Computed values

CsCl-type YPd was studied in r2SCAN, where its magnetic moment equals 0.0 μB/atom. Within r2SCAN+D4, TiGe4Te5 in Cm is found to have a magnetic moment of 0.0 μB/atom. Within r2SCAN+rVV10, K2CuAs in Cmcm is found to have a magnetic moment of 0.0 μB/atom. Within r2SCAN, Mn7As8 in Fm-3m is found to have a magnetic moment of 1.7 μB/atom.